Calculated properties

Crystal & Space group & Theory & Calculated least direct gap [eV] \\
\hline
ZrAuIn & F-43m & HSE06 hybrid DFT & 0.88 \\